| Compound | Space group | Method | Result |
|---|---|---|---|
| Y6ZrS8 | Fm-3m | r²SCAN | nearest neighbours (Zr–S) 2.69 Å; nearest neighbours (Y–S) 2.74 Å |
| vanadium digermanide | I4/mcm | r²SCAN | energy of formation -0.07 eV/atom |
| C6H6N2OS2 | P21 | r2SCAN+rVV10 | distance to the next valence band 0.10 eV |
| Bi2MgMnS4Cl2 | C2/m | r²SCAN | net moment 0.00 μB/atom |